ZrCdAl2 in P4/mmm, on the lattice of ZrGaAl2
functional: DFT-PBEsol
C13: 77.39 GPa
C33: 233.4 GPa
C44: 83.54 GPa
Poisson's ratio (Voigt–Reuss–Hill average): 0.248
longitudinal sound velocity v_l (polycrystalline): 6.367 km/s
isotropic aggregate V_S: 3.688 km/s

ScTiO3 in #31
functional: DFT-PBEsol
remark: doubtful: the gap is so narrow that the bands may be crossed or inverted
calculated E_g^dir: 0.352 eV

La2Y3ScS9 in P3m1
functional: DFT-r2SCAN
harmonic average of the effective mass of holes over crystal directions: 0.653 m₀

Sr2In6Ge in #164
functional: DFT (LDA)
calculated band gap: 0.00 eV